DFT results

| Formula | Space group | Functional | Remark | E$_{mix}$ (ref. La$_{4}$Te$_{2}$SeS and Lu$_{4}$Te$_{2}$SeS, both P2/m) [meV/atom] |
|---|---|---|---|---|
| ordered LaLuTeSe$_{0.5}$S$_{0.5}$ | P2/m, No. 10 | DFT-LDA | doubtful: it includes the strain energy of another functional's geometry | 73.62 |